Ba4ScU3O12 (C2/m, #12); r2SCAN+U shifted to the HSE06 gap; calculated absorption onset relative to the band gap: 0.33 eV; α_direct at λ = 589 nm: 3.1 per μm; limiting efficiency of a 0.5-micrometre-thick solar cell based on the direct absorption spectrum: 18.0 %
Li2V2SeS3 (P3m1); r2SCAN shifted to the HSE06 gap; calculated absorption onset relative to the band gap: 0.39 eV; threshold energy for direct absorption of 10 per micrometer: 1.51 eV; α_direct at λ = 589 nm: 26 per μm; limiting efficiency of a 0.5-micrometre-thick solar cell based on the direct absorption spectrum: 23.9 %
AgMgPdF6 (C2/c, #15); r2SCAN shifted to the HSE06 gap; calculated absorption onset relative to the band gap: 0.11 eV; α_direct at λ = 589 nm: 18 per μm
Cs3Ca2Cl6 (I4/mmm, #139); r2SCAN+rVV10 shifted to the HSE06 gap; calculated absorption onset relative to the band gap: 0.01 eV; threshold energy for direct absorption of 10 per micrometer: 1.63 eV; α_direct at λ = 589 nm: 4.8 per μm; limiting efficiency of a 0.5-micrometre-thick solar cell based on the direct absorption spectrum: 23.1 %
delafossite AgCrO2 (R-3m); r2SCAN+U shifted to the HSE06 gap; calculated absorption onset relative to the band gap: 0.63 eV
Ca5P3 (I4/mcm, #140); r2SCAN+rVV10 shifted to the HSE06 gap; calculated absorption onset relative to the band gap: 0.29 eV; threshold energy for direct absorption of 10 per micrometer: 1.50 eV; α_direct at λ = 589 nm: 17 per μm; limiting efficiency of a 0.5-micrometre-thick solar cell based on the direct absorption spectrum: 24.5 %
Ca5NbN4F2 (Amm2); r2SCAN shifted to the HSE06 gap; calculated absorption onset relative to the band gap: 0.23 eV; threshold energy for direct absorption of 10 per micrometer: 1.56 eV; α_direct at λ = 589 nm: 4.7 per μm; limiting efficiency of a 0.5-micrometre-thick solar cell based on the direct absorption spectrum: 24.6 %
KIn2WF8 (C2/m); r2SCAN+U shifted to the HSE06 gap; calculated absorption onset relative to the band gap: 0.08 eV; threshold energy for direct absorption of 10 per micrometer: 1.09 eV; α_direct at λ = 589 nm: 5.2 per μm; limiting efficiency of a 0.5-micrometre-thick solar cell based on the direct absorption spectrum: 26.8 %
SrBiCuS3 (Cmcm, #63); r2SCAN shifted to the HSE06 gap+SOC; calculated absorption onset relative to the band gap: 0.30 eV; limiting efficiency of a 0.5-micrometre-thick solar cell based on the direct absorption spectrum: 22.3 %
LiAg2PbF8 (P1); r2SCAN shifted to the HSE06 gap; calculated absorption onset relative to the band gap: 0.03 eV; threshold energy for direct absorption of 10 per micrometer: 1.28 eV; α_direct at λ = 589 nm: 2.4 per μm; limiting efficiency of a 0.5-micrometre-thick solar cell based on the direct absorption spectrum: 30.7 %
BaAuPuS3 (Cmcm, #63); r2SCAN shifted to the HSE06 gap; calculated absorption onset relative to the band gap: 0.40 eV; threshold energy for direct absorption of 10 per micrometer: 2.51 eV; α_direct at λ = 589 nm: 0.30 per μm; limiting efficiency of a 0.5-micrometre-thick solar cell based on the direct absorption spectrum: 15.8 %